{"compound": "Fe2Cs3Cl7F2", "space_group": "C2, #5", "method": "r2SCAN+U+rVV10", "formation energy [eV per atom]": -1.91}
{"compound": "Pb2Tl2Te3", "space_group": "I-4, #82", "method": "DFT-LDA", "formation energy [eV per atom]": -0.27}
{"compound": "Rb2O", "space_group": "Pnma, #62", "measured": "Rb2O (antifluorite, Fm-3m): formation enthalpy = -330 kJ/mol (298 K)", "method": "r2SCAN+rVV10", "formation energy [eV per atom]": -1.12}
{"compound": "Sr4Ni11O25", "space_group": "P-1", "method": "r2SCAN+rVV10", "formation energy [eV per atom]": -1.45}
{"compound": "AuRb2F4", "space_group": "P21/c, #14", "method": "DFT (PBE)", "formation energy [eV per atom]": -1.96}
{"compound": "Cr2Mg3N6", "space_group": "P1, #1", "method": "r2SCAN meta-GGA", "formation energy [eV per atom]": -0.57}
{"compound": "Ir3Ti8B6", "space_group": "Cmmm, #65", "method": "r2SCAN meta-GGA", "formation energy [eV per atom]": -0.95}
{"compound": "Ti5Ni3", "space_group": "I4/mcm", "method": "r2SCAN meta-GGA", "formation energy [eV per atom]": -0.26}
{"compound": "FeLaSi", "space_group": "P4/nmm, #129", "method": "DFT (PBE)", "formation energy [eV per atom]": -0.58}
{"compound": "Li7N2Cl", "space_group": "Cm, #8", "method": "r2SCANh", "formation energy [eV per atom]": -0.72}
{"compound": "PdNi2Br6", "space_group": "P2/m, #10", "method": "r2SCAN+rVV10", "formation energy [eV per atom]": -0.58}
{"compound": "Lu2SrO2F4", "space_group": "P-3m1, #164", "method": "HSE06 hybrid DFT", "formation energy [eV per atom]": -3.96}
{"compound": "Al2BePt2", "space_group": "P-3m1, #164", "method": "r2SCAN meta-GGA", "formation energy [eV per atom]": -0.91}
{"compound": "Nb8C4Te7", "space_group": "P3m1, #156", "method": "DFT (PBE)", "formation energy [eV per atom]": -0.49}
{"compound": "Nb2CS2", "space_group": "P-3m1, #164", "method": "DFT (PBE)", "formation energy [eV per atom]": -0.91}
{"compound": "LuCmO3", "space_group": "R3c, #161", "method": "r2SCAN meta-GGA", "formation energy [eV per atom]": -3.65}
{"compound": "ReTa", "space_group": "Pm-3m, #221", "system": "ISPIN = 1", "method": "r2SCAN meta-GGA", "formation energy [eV per atom]": -0.51}
{"compound": "BaV2OF6", "space_group": "Cc", "method": "r2SCAN meta-GGA", "formation energy [eV per atom]": -3.47}
{"compound": "CdBaH4", "space_group": "Cmc21, #36", "method": "r2SCAN meta-GGA", "formation energy [eV per atom]": -0.30}
{"compound": "NaRh2O4", "space_group": "Fd-3m", "method": "r2SCAN meta-GGA", "formation energy [eV per atom]": -1.15}
{"compound": "CrPb2I6", "space_group": "P-1, #2", "method": "r2SCAN+rVV10", "formation energy [eV per atom]": -0.67}
{"compound": "VBr3", "space_group": "C2/c", "measured": "VBr3 (BiI3 type, R-3): formation enthalpy = -447 kJ/mol, or -1.16 eV/atom", "method": "HSE06 hybrid DFT", "formation energy [eV per atom]": -1.32}
{"compound": "fluorite-type SrCl2", "measured": "formation enthalpy = -828.9 kJ/mol (cubic, 298 K)", "method": "r2SCAN0", "formation energy [eV per atom]": -2.90}
{"compound": "Ni2SiP3", "space_group": "Pm", "method": "DFT-LDA", "formation energy [eV per atom]": -0.47}